DFT results

We ran r2SCAN on Cr at the In position (Cr_In) in c-In2O3 (neutral defect with 3 unpaired electrons at the In(C2) site) and found that its on-site IFC of Cr (softest axis) is 14.1 eV/Å², its intermediate principal on-site spring constant k_mid of chromium is 17.1 eV/Å² and its on-site spring constant k_max of chromium in the direction of greatest stiffness is 18.3 eV/Å².